DFT results

[r2SCAN meta-GGA] orthorhombic AgSrBa₂ (No. 63): density of states at the Fermi energy = 0.99 per eV per atom
[r2SCAN meta-GGA] orthorhombic UNa₂O₄ (No. 65): splitting of the top two valence bands = 0.58 eV
[r2SCAN meta-GGA] RuPtGa2 (P4/mmm): compression modulus = 213 GPa
[r2SCAN meta-GGA] hexagonal InNi₂ (No. 194): imaginary part of the interband dielectric function at 0.5 eV = 100, imaginary part of the interband dielectric function at 0.75 eV = 57, imaginary part of the interband dielectric function at 1 eV = 33, imaginary part of the interband dielectric function at 1.25 eV = 22, imaginary part of the interband dielectric function at 1.5 eV = 15, imaginary part of the interband dielectric function at 2 eV = 10
[r2SCAN meta-GGA] HfZr3Bi2 (Cmmm): partial DOS of Hf 5d states at EF per eV and Hf atom = 1.08, partial DOS of Zr 4d states at EF per eV and Zr atom = 0.84, partial DOS of Bi 6s states at EF per eV and Bi atom = 0.021, partial DOS of Bi 6p states at EF per eV and Bi atom = 0.11
[r2SCAN meta-GGA] orthorhombic Ag₃CuSr₂ (No. 69): lightness (L*) = 83, CIELAB a* = -4, b* value = 5, chroma (C*ab) = 6
[r2SCAN meta-GGA] orthorhombic Pt₅RhZr₂ (No. 55): density of states at the Fermi energy = 0.42 per eV per atom
[r2SCAN meta-GGA] LiZnAlF6 (P-31c): compression modulus = 59 GPa